DFT results

Si-rich a-SiN:H with 13 at.% H (Si₅₂N₅₆H₁₆ model), reaction Si-H + NH3 → Si-NH2 + H2 of one molecule with one Si-H bond, at one 1.49 Å bond picked for a low product, with the attacked Si bonded to 1 H, 2 N and 1 Si, and the leaving H to 1 Si by rev-vdW-DF2 on r2SCAN+rVV10 geometries (remark: not checked against measurements; the glass is a bond-switching model) => relative energy ΔE of the reactant complex (free gas + empty glass = 0) -0.44 eV
a-WO₃, reaction W-O + HBr → W-Br + H-O of one molecule with one W-O bond, attack at the W of one WO5 unit, 1.91 Å bond taken as typical, leaving O shared by 2 W with a bridging angle of 108° by rev-vdW-DF2 on r2SCAN+rVV10 geometries (remark: not checked against measurements; a learned potential made the glass; its cells are open ones, with large voids; the search is unsure in glasses with a metal) => relative energy ΔE of the reactant complex (free gas + empty glass = 0) -0.55 eV